PET-MAD-S 1.6 (machine-learned potential) predicts that AlAsIn₂N₂ (space group Cm) has a longitudinal speed of sound in a polycrystal of 5.369 km/s, a transverse speed of sound in a polycrystal of 2.765 km/s and an elastic Debye temperature of 359.5 K.
DFT (PBE) gives the (010) surface of Be₃S₄Se₂Zn₃ (space group Cm) (16.8 Å slab) a surface energy of 0.39 J/m².
DFT (PBEsol) gives CGe₄Si₃Sn₂ (space group Cm) (remark: doubtful: it includes the strain energy of another functional's geometry) a formation energy of 0.24 eV per atom.
DFT (PBE) predicts that the (100) surface of Li₃PS₄ (space group I4̄2m) (14.0 Å slab) has a surface energy of 0.44 J/m².
r2SCAN meta-GGA gives In3GaP4 (space group Cm) a formation energy of -0.39 eV per atom.
DFT (PBEsol) predicts that the (010) surface of orthorhombic CKNS (13.1 Å slab) has an electron affinity of 1.90 eV.
BLYP gives the (100) surface of Ge₂HfPt (space group Pmn2₁) (3.8 Å slab) (remark: doubtful: the gap is so narrow that the bands may be crossed or inverted) a calculated smallest direct gap of 0.091 eV.
DFT (PBE) predicts that the (112̄0) surface of AgBiS₂ (space group R3̄m) (8.0 Å slab) (remark: doubtful: it includes the strain energy of another functional's geometry) has a surface energy of 0.31 J/m².